Calculated properties

formula & space group & system & theory & computed band gap [eV] \\
\hline
HfPd$_{4}$Zn$_{5}$(101) slab & No. 123 & 12.1 Å thick film & HSE12 & 0.00 \\
V$_{4}$MoIr$_{5}$(110) slab & No. 123 & 5.8 Å thick film & r2SCAN & 0.00 \\